Compound  Case  Functional  Remark  Result
oxygen vacancy near the SiO2/GaN(1-100) interface  distance to interface 2 = 0.7 Å, in a-SiO2, nearest neighbors 1 × Ga, 1 × Si  DFT (r2SCAN)  one site in one model; a metastable level in HSE06; not converged with the cell's size; the same calculation in HSE06 missed its lab check  transition level above valence band of GaN (+2/+1) 1.23 eV; transition level above valence band of GaN (+1/0) 0.61 eV
V_N near the interfaces of Si3N4 on polar-terminated GaN  interface 2, GaN (000-1) (N face)/amorphous Si3N4, d = 4.0 Å into the Si3N4, site bonded to 3 Si atoms  DFT (r2SCAN)  one site in one model; a metastable level in HSE06; not converged with the cell's size; the same calculation in HSE06 missed its lab check  transition level above valence band of GaN (+3/+2) 1.74 eV
H interstitial near the Al2O3/GaN(0001) interface  3.7 Å from interface 1 into the amorphous Al2O3 layer, Ga-polar GaN(0001) in contact with a-Al2O3, +1 charge state bonded to 1 O, -1 charge state bonded to 2 Al  TASK  one site in one model; one charge is only metastable; its depth differs with its charge; the same calculation in HSE06 missed its lab check  transition level above valence band of GaN (+1/0) 4.39 eV
V_N near the Al0.25Ga0.75N/GaN(0001) interface, with the Al0.25Ga0.75N pseudomorphic  6.2 Å deep in GaN from interface 2, the N-polar (000-1) face of GaN in contact with Al0.25Ga0.75N, 4-fold Ga coordinated  HISS  one site in one model; the same calculation in HSE06 missed its lab check  transition level above valence band of GaN (+3/+1) 0.89 eV; transition level above valence band of GaN (+1/0) 3.62 eV; transition level above valence band of GaN (0/-1) 3.67 eV